Cu4HgSn (space group F-43m) | r2SCAN meta-GGA | bulk elastic modulus: 115 GPa
ordered In0.25Ga0.75N (space group No. 186) | r2SCAN meta-GGA | modulus of elasticity in shear: 93 GPa | modulus of elasticity: 239 GPa
scandium rhodium carbide (ScRh3C) (space group No. 221), gap: HSE06, wavelength: 365, period: 100, width: 30, height: 150 | Meep, on r²SCAN | extinction ratio of the wire grid at 365 nm: 41.3 dB | wire-grid polarizer transmittance at 365 nm: 63 %
LiMoOCl2F3 (space group No. 2) | r²SCAN+rVV10 | mean atomic volume: 15 Å^3/atom
Rb4Hf4Ge3O16 (space group No. 160) | r²SCANh, of the electrons alone, at long wavelengths | linear birefringence: 0.008 | optical index n: 1.559
AlSiCN (space group Pmn21) | HSE06 hybrid DFT | calculated direct gap Eg^dir: 4.78 eV
strontium zinc oxide (SrZnO2) (space group No. 62), (101) slab | r²SCAN+rVV10 | ionization potential (IP): 4.3 eV
zinc indium sulfide (ZnIn2S4) (space group No. 160) | r²SCAN+rVV10 | formation enthalpy: -0.8 eV/atom
cerium vanadium oxide (CeV4O12) (space group No. 125) | r2SCAN meta-GGA | highest Γ-point phonon frequency without LO–TO splitting: 994 1/cm | ratio of strongest-line to total infrared intensity (I_max/I_tot): 60 % | maximum IR mode intensity: 18010 km/mol per formula unit | total IR intensity per unit volume: 110.88 km/mol per Å³ | wavenumber of the most intense infrared absorption band: 761 1/cm
barium chromium vanadium oxide (BaCr2VO6) (space group No. 12) | r²SCAN+U | mass density: 5.21 g/cm3 | energy above the lowest-energy combination of other phases: 67 meV/atom
Th2P3S (space group No. 51) | optB86b-vdW | mean atomic volume: 22 Å^3/atom
ordered MgHfTe2I0.5Br1.5 (space group No. 156) | r²SCAN+rVV10 | modulus of elasticity in shear: 15 GPa | modulus of elasticity: 37 GPa
ordered Mg0.5Zn0.5Sb (space group No. 29), temperature: 600, bands: hse06, carriers: holes, doping: 19 | AMSET without the carriers' screening of phonons (r²SCAN's bands fitted to HSE06's, with spin-orbit coupling) | AMSET thermopower at 600 K for 10¹⁹ cm⁻³ hole doping: 263 μV K⁻¹ | AMSET-calculated p-type power factor maximized over carrier concentration at 600 K: 13.0 μW/(cm K²) | doping-optimised p-type AMSET power factor along the most favourable axis at 600 K: 15.9 μW/(cm K²) | p-type power factor anisotropy at 600 K (AMSET, best-axis peak over worst-axis value at the same doping): 1.6 | peak p-type ZT at 600 K with an assumed lattice thermal conductivity: 0.46
magnesium nickel manganese oxide (Mg8Ni3Mn2O13) (space group No. 2), (21-2) slab | r²SCAN+U | surface formation energy: 1.0 J/m²
(C2H6)(CH4)(HCl)2(PCl2F) (space group No. 1), gap: G0W0 | G0W0@r²SCAN | minimum vertical gap from one-shot GW before the excitonic correction: 8.50 eV
WOCl4 (space group No. 79), (130) slab | r²SCAN+rVV10 | surface formation energy: 0.1 J/m²